Simulation summary

When gaseous TiCl3(OMe)⁻ (doublet, anion of: trichloro(methoxo)titanium) is calculated with ωB97X-D3(BJ), the most positive spin population of an individual chlorine atom from Hirshfeld analysis is 0.04 and the Hirshfeld spin population on the methoxy ligand is 0.01.

We ran r2SCAN + a Boltzmann size-effect model on hcp Ru (space group P63/mmc) ((10-10) top surface, current in that plane and perpendicular to [-12-10], single crystal with fully diffuse surfaces) and found that its resistivity at 295 K for a film thickness of 5 nm is 8.05 μΩ cm, its resistivity at 295 K for a film thickness of 10 nm is 6.87 μΩ cm and its resistivity at 295 K for a film thickness of 20 nm is 6.20 μΩ cm.